{"compound": "AsBaO8PSe", "space_group": "Cm", "method": "HSE06", "remark": "doubtful: the cell and its end members may not have kept one structure", "enthalpy of mixing ΔH_mix from the C2/m end members BaSeP2O8 and BaSeAs2O8 [meV/atom]": 1.588}